Simulation summary

Formula & Symmetry & Case & Method & Result \\
\hline
τ-manganese aluminum & - & point defect Pd$_\text{Al}$, 1 in 16 & HSE06 hybrid DFT & DOS near E$_F$ (about ±0.4 eV) 0.372 states/eV per atom; spin polarization P close to the Fermi level -39.29 %; total spin magnetic moment of the cell 61.19 μ_B; highest spin magnetic moment among all atomic sites 4.103 μ_B \\
Ta$_4$CuGa & I422 & point defect Mn$_\text{Cu}$, 1 in 4 & r²SCAN+rVV10 & substitution energy 0.41 eV \\
LiBaAlF6 & P312 & neutral F vacancy, 27-atom cell, from the pure elements & SevenNet-l3i5+D3(BJ) (machine-learned potential) & formation enthalpy 6.10 eV \\
Ta$_7$Mo & P$\bar{1}$ & neutral point defect C$_\text{i}$, 32-atom cell, Ta-rich & PET-MAD-S 1.6 (machine-learned potential) & formation enthalpy -1.44 eV \\